Q: What does ensemble Monte Carlo (on r²SCAN's valleys corrected by HSE06) give for ZnHgS2 (I-42d) (bands: hse06, direction: fastest, kelvin: 300, field: 100, length: 50)?
A: The mean electron velocity over the first 50 nm of travel (E = 100 kV/cm) is 2.73 10⁷ cm/s and the electron drift mobility in the field direction from Monte Carlo simulation is 550 cm2/V·s.

Q: What does r²SCAN+rVV10 give for ZnHgAsI (Pna21)?
A: The calculated band gap is 2.22 eV.